Computed values

Crystal	Space group	Functional	Volume [Å³ per atom]
ordered Cd0.6Zn0.4S	R3m	r2SCAN meta-GGA	23